Task: estimate the HSE06@PBE result for the (001) facet of rubidium fluoride (RbF) (space group Fm-3m, #225) (film thickness 16.4 Å).
Answer: ionisation energy 7.43 eV

Task: estimate the HSE06@PBE result for the (110) surface of zinc-blende AlP (space group F-43m) (3.9 Å film).
Answer: ionisation energy 6.54 eV

Task: estimate the PBEsol result for the (110) facet of ordered Sc0.8In0.2N (space group I4/mmm, #139) (film thickness 6.8 Å).
Answer: ionisation energy 3.86 eV

Task: estimate the LDA result for the (010) surface of CsRbSiBrI5 (space group Imm2) (7.9 Å film).
Answer: ionisation energy 5.83 eV

Q: What does PBE give for the (11-20) facet of InGaAsBi (space group R3m, #160) (film thickness 6.6 Å)?
A: The ionisation energy is 4.36 eV.

Task: estimate the PBEsol result for the (100) facet of ordered In0.2Ga0.4Al0.4P (space group Imm2, #44) (film thickness 5.9 Å).
Answer: ionisation energy 5.23 eV

Task: estimate the PBE result for the (0001) facet of magnesium metasilicate ilmenite (film thickness 18.3 Å).
Answer: ionisation energy 5.14 eV

Q: What does HSE06 give for the (010) facet of iron arsenic sulfide (FeAsS) (space group P2_1/c, #14) (film thickness 8.4 Å) (remark: doubtful: the step to a band edge, which was taken from another method's bands, may not hold here)?
A: The ionisation energy is 5.00 eV.